compound & space group & case & theory & remark & quadrupole coupling eQVzz/h of ¹⁷O [MHz] & net spin on the atom (in its Voronoi cell) [electrons] \\
\hline
orthorhombic hafnia (HfO$_{2}$) & Pca2$_{1}$ & tungsten replacing hafnium (W$_\text{Hf}$), charge -1, spin 3/2, about C1 symmetry, nucleus: O with 3 Hf at 2.10 to 2.23 Å and 1 W at 2.23 Å, 2.23 Å from the atom with the most spin & r2SCAN on HSE06 geometries & the electron may be partly the host's own & -1.78 & 0.072 \\